Simulation summary

[PBEsol] layered perovskite Sr2Nb2O7 (Cmc2_1, No. 36), -0.5% biaxial strain in the (100) plane: elastic strain energy = 0.483 meV per atom, ⟨σ∥⟩ (tension positive) = -0.824 GPa
[r2SCAN] cubic CdZnIn4O8 (F-43m, No. 216), -0.75% uniaxial strain along [001]: calculated minimum vertical band gap = 1.729 eV
[PBE] rhombohedral DyNi3Cu2In (R-3m, No. 166): ΔEf = -0.29 eV per atom
[PBEsol] tetragonal KMnP (P4/nmm, No. 129), at 8 GPa (remark: not the ground state): calculated Eg = 0.00 eV